Computed values

Q: What does HSE06 hybrid DFT give for the point defect Ni_Au (14-fold site) in Au₃Y₂Ca (P4/mmm) (1 out of 12)?
A: The substitution energy is 1.32 eV.

Task: estimate the HSE06 hybrid DFT result for the point defect V_As⁰ (next to 4 Al) in Al₅InAs₆ (C2) (supercell of 48 atoms).
Answer: calculated widest gap near the Fermi level 0.879 eV, calculated gap between filled and empty levels 0.660 eV, net spin moment of the cell 1 μB and largest spin moment on one atom 0.089 μB

Q: What does HSE12 give for Hf₂ZrSe (Cmcm)?
A: The density of states within about 0.4 eV of the Fermi level is 0.385 states/eV per atom.

Task: estimate the r2SCAN meta-GGA result for Mo substituting for Bi in Bi2CuO4 (P4/ncc) (1 in 8) (remark: not the ground state).
Answer: lattice constant a 8.415 Å, lattice constant c 5.831 Å, mean distance from the doped site to its 4 nearest neighbours 1.876 Å and change in volume per atom -2.295 %